Formula & Space group & System & observed & Theory & Remark & Electron affinity χ [eV] \\
\hline
Pt3SSe5 & P31m & two-dimensional crystal, 3 layers & - & PBE & doubtful & 4.94 \\
In2PSb & R3m & (11-20) facet, 6.7 Å film & - & RPBE & - & 4.27 \\
AlGaB2N4 & Cm & (010) facet, 4.2 Å film & - & PBE+D3(BJ) & - & 3.93 \\
TlCsClBr & P4mm & (110) facet, 13.7 Å film & - & PBE & - & 1.87 \\
Pb5S4Se & R-3m & (11-20) facet, 4.2 Å film & - & PBE & - & 3.04 \\
Zr2CaBaO6 & Imm2 & (100) facet, 8.8 Å film & - & PBEsol & - & 2.41 \\
HfSiC2 & R3m & (11-20) facet, 6.6 Å film & - & PBE & - & 2.98 \\
marcasite-type RuSb2 & Pnnm & (010) surface, 13.3 Å film & - & HSEsol & doubtful: the step to a band edge, which was taken from another method's bands, may not hold here & 4.83 \\
Bi2Sb2SeTeS4 & - & two-dimensional crystal & - & PBE0@PBE & doubtful & 4.29 \\
PtS2 & - & two-dimensional crystal, under +2% of biaxial strain in its plane & - & PBE & - & 4.63 \\
δ-GaSe & P6_3mc & two-dimensional crystal, 1 layer & GaSe (phase not stated): electron affinity = 3.35 eV & HSE06@PBE & - & 3.43 \\
rhombohedral Bi2Se3 & R-3m & sheet, 1 layer & - & PBEsol+D3 & - & 5.09 \\
SiGe & Ama2 & (100) facet, 7.8 Å film, hydrogen-capped & - & PBEsol & - & 3.50 \\
alpha-TiCl3 & - & two-dimensional crystal, 2 layers & - & r2SCAN+rVV10 & - & 5.29 \\
Ag2ReCl6 & R-3 & two-dimensional crystal, 2 layers & - & r²SCAN & - & 5.22 \\
ZrHf3Se8 & P-3m1 & two-dimensional crystal, 2 layers & - & PBE+D3(BJ) & - & 5.10 \\
cubic ZrCs2I6 & - & (111) facet, 20.0 Å film & - & HSE06@PBE & - & 3.10 \\
BiSbSeTe2 & C2/m & two-dimensional crystal, 2 layers & - & PBE+D3(BJ) & - & 4.47 \\
α-SnO & P4/nmm & sheet, 1 layer & SnO (P4/nmm): electron affinity = 3.8 eV (printed film about 4 nm thick, UPS) & PBE+D3(BJ) & - & 2.39 \\
CdCaF4 & Pmmn & (100) facet, 5.8 Å film & - & PBE+D3 & - & 3.16 \\
GaS & P-6m2 & two-dimensional crystal, 2 layers & - & r2SCAN+D3(BJ) & - & 3.73 \\
Al2GaAs3 & Imm2 & (100) facet, 10.2 Å film & - & r²SCAN & - & 4.35 \\
t-HfO2 & - & (100) facet, 14.4 Å film & HfO2 (phase not stated): electron affinity = 2.5 eV & r2SCAN+D3(BJ)-ATM & - & 1.64 \\
rutile-type ZrO2 & - & (100) facet, 9.8 Å film & ZrO2 (phase not stated): electron affinity = 2.4 eV & PBEsol & - & 3.60 \\
Al2Ga2Sb3As & R3m & (11-20) facet, 8.7 Å film & - & PBE & - & 3.96 \\
GaInN2 & - & film with its surfaces parallel to the (11-20) planes, about 8 Å thick (on the ordered crystal's own axes) & - & HSE06@PBE & - & 4.45 \\
MoSSe & P-3m1 & two-dimensional crystal, 2 layers & - & revPBE & - & 4.41 \\
zinc-blende GaAs & F-43m & (110) facet, 12.2 Å film & electron affinity = 4.07 eV (single crystal, (110) face, photoelectric threshold minus gap) & HSE06@PBE & - & 3.86 \\
AlInN2 & Pna2_1 & (010) facet, 13.3 Å film & - & PBEsol & - & 4.31 \\
In4Se3S & Cm & two-dimensional crystal, 2 layers & - & PBE+D3(BJ) & doubtful & 4.56 \\
InGa3As3Sb & Cm & (010) surface, 10.4 Å film & - & HSE06+D3(BJ)-ATM & - & 3.98 \\
K3P & P6_3/mmc & (0001) facet, 20.3 Å film & - & PBE & - & 1.86 \\